r2SCAN+U+rVV10 shifted to the HSE06 gap gives monoclinic Br<sub>4</sub>FeNaRb in P2<sub>1</sub>, no. 4 a direct absorption onset at α = 1 μm⁻¹ of 3.83 eV, a calculated energy difference ΔE (absorption onset minus band gap) of 0.23 eV, a direct absorption onset at α = 10 μm⁻¹ of 4.84 eV, a direct optical absorption coefficient α at λ = 589 nm of 0.00 per μm and an ideal solar cell efficiency for a 0.5 μm thick absorber with direct absorption only of 0.4 %.
r2SCAN+rVV10 shifted to the HSE06 gap predicts that monoclinic Br<sub>8</sub>InNa<sub>2</sub>Pu in P2/m, no. 10 has a direct absorption onset at α = 1 μm⁻¹ of 3.59 eV, a calculated energy difference ΔE (absorption onset minus band gap) of 0.68 eV, a direct absorption onset at α = 10 μm⁻¹ of 5.13 eV, a direct optical absorption coefficient α at λ = 589 nm of 0.00 per μm and an ideal solar cell efficiency for a 0.5 μm thick absorber with direct absorption only of 1.0 %.